First-principles data

Compound & System & Method & Remark & Result \\
\hline
AlN(10$\bar{1}$0) passivated with one NH$_2$ group on every outermost Al and one H atom on every outermost N & band of the Hf-N stretch of N bonded to two C and Hf (mixed with the rock of CH3 bonded to N; rock of CH3 bonded to C; one mode per cell) at the reacting site after the step N-H* + Hf(NEtMe)4 → N-Hf(NEtMe)3* + HNEtMe, 0.9 nm² cell & rev-vdW-DF2 & not checked against measurements; the product may have lower forms & IR intensity per cell with the field normal to the surface 4.3 km/mol \\
Ru(0001), with a quarter layer of O in hcp hollows (2×2) & band of the symmetric Ru-C stretch of CH bonded to two C and Ru (one mode per cell) at the reacting site after the step RuCp2 → Ru(C5H5)* + C5H5*, 1.0 nm² cell & rev-vdW-DF2 & not checked against measurements; another conformer than in r2SCAN+rVV10; the product may have lower forms & IR intensity per cell with the field normal to the surface 1.9 km/mol \\
OH-terminated amorphous InGaZnO$_4$ (6.9 OH nm⁻²) & band of the O-H stretch of OH bonded to Ga (one mode per cell) at the reacting site before the step O-H* + O-SiH2(NEt2)* → (O)2SiH2* + HNEt2 (earlier: SiH2(NEt2)2 binds at O-H and loses NEt2 as HNEt2), 1.2 nm² cell & r²SCAN+rVV10 & not checked against measurements; one small patch, and a learned potential made the glass & IR intensity per cell with the field normal to the surface 2.3 km/mol \\
Ir(111) with no preadsorbed species & band of the in-plane vibration of H bonded to three Ir (the higher in wavenumber of 2 such; one mode per cell) at the reacting site before the step OMe* + H* → MeOH (earlier: MeOH dissociates at a bond to H), 1.0 nm² cell & DFT (PBEsol) & not checked against measurements & IR intensity per cell with the field normal to the surface 0.0 km/mol \\
bare silicon (001) surface with a 2×1 reconstruction & band of the Ge-H stretch of GeH2 bonded to C and Si (the lower in wavenumber of 2 such; one mode per cell) at the reacting site after the step GeH3CH3(g) → GeH2CH3* + H* (at the two atoms of one dimer (bare Si and bare Si)), 2.4 nm² cell & r²SCAN+rVV10 & not checked against measurements; the product may have lower forms & IR intensity per cell with the field normal to the surface 0.6 km/mol \\
NH$_2$/NH-terminated β-Si$_3$N$_4$(0001) (6.0 NH$_2$ nm⁻², 6.0 NH nm⁻²) & band of the rock of NH2 bonded to Si (2 modes per cell) at the reacting site after the step N-H* + Si(nPr)(OMe)3 → N-Si(nPr)(OMe)2* + MeOH, 1.5 nm² cell & DFT (PBEsol) & not checked against measurements; the product may have lower forms; rough, from few k-points & IR intensity per cell summed over both in-plane directions 230 km/mol \\
Q³ α-cristobalite SiO$_2$(101) surface (4.9 SiOH nm⁻²) & band of the O-H stretch of weakly hydrogen-bonded OH bonded to Si (the higher in wavenumber of 2 such; one mode per cell) at the reacting site before the step In-O-H* + HfCl4 → In-O-HfCl3* + HCl (earlier: InMe3 binds at O-H and loses Me as CH4, then H2O replaces the grafted group's Me with OH, releasing CH4 (twice)), 1.6 nm² cell & DFT (PBEsol) & not checked against measurements & IR intensity per cell with the field normal to the surface 2.0 km/mol \\
OH-covered monoclinic HfO$_2$($\bar{1}$11) (2.3 terminal OH nm⁻², 2.3 bridging OH nm⁻²) & band of the antisymmetric Si-Cl stretch of Cl bonded to Hf and Si (mixed with the antisymmetric Hf-O stretch of O bonded to three Hf and Si; one mode per cell) at the reacting site after the step O-H* + Si2Cl6 → O-Si(SiCl3)Cl2* + HCl (SiCl3 = trichlorosilyl), 1.3 nm² cell & DFT (PBEsol) & not checked against measurements; the product may have lower forms & IR intensity per cell with the field normal to the surface 1.3 km/mol \\
4H-SiC(0001), with one OH on each top Si atom & band of the O-H stretch of hydrogen-bonded OH bonded to Si (7 modes per cell) at the reacting site before the step O-H* + Hf(NMe2)4 → O-Hf(NMe2)3* + HNMe2, 1.0 nm² cell & rev-vdW-DF2 & not checked against measurements; an idealized termination & IR intensity per cell with the field normal to the surface 68 km/mol \\
bare Mo(110) & band of the symmetric Si-C stretch of CH3 bonded to Mo and Si (one mode per cell) at the reacting site after the step SiHMe3 → SiMe3* + H*, 1.1 nm² cell & r²SCAN+rVV10 & not checked against measurements; the product may have lower forms & IR intensity per cell with the field normal to the surface 2.8 km/mol \\
uncovered MgO(100) & band of the rock of CH3 bonded to Si (the highest in wavenumber of 3 such; 2 modes per cell) at the reacting site after the step SiMe3(NMe2) → SiMe3* + NMe2*, 1.4 nm² cell & HSE06-D3(BJ) & not checked against measurements; the product may have lower forms & IR intensity per cell with the field normal to the surface 110 km/mol \\
Si$_{0.5}$Ge$_{0.5}$(100)-(2×1) at 1 ML H coverage (one H on each dimer atom) & band of the skeletal bend at N bonded to two C and Hf (mixed with the skeletal bend at Hf bonded to three N and Si; 3 modes per cell) at the reacting site after the step Si-H* + Hf(NEtMe)4 → Si-Hf(NEtMe)3* + HNEtMe, 1.2 nm² cell & rev-vdW-DF2 & not checked against measurements; one random arrangement of the alloy; the product may have lower forms & IR intensity per cell with the field normal to the surface 11 km/mol \\
bare Cu(111) & band of the symmetric Cu-O stretch of O bonded to three Cu (mixed with the antisymmetric Ru-O stretch of O bonded to three Cu and Ru; one mode per cell) at the reacting site after the step RuO4 → RuO3* + O*, 0.9 nm² cell & rev-vdW-DF2 & not checked against measurements; the product may have lower forms & IR intensity per cell with the field normal to the surface 2.7 km/mol \\
hydroxylated (0001) surface of α-Al$_2$O$_3$ at a bridging OH coverage of 15.3 nm⁻² & band of the bend of OH bonded to two Al (the higher in wavenumber of 2 such; 5 modes per cell) at the reacting site before the step O-H* + Ru(EtCp)2 → O-Ru(EtCp)* + EtCpH, 1.4 nm² cell & DFT (PBEsol) & not checked against measurements & IR intensity per cell with the field normal to the surface 51 km/mol \\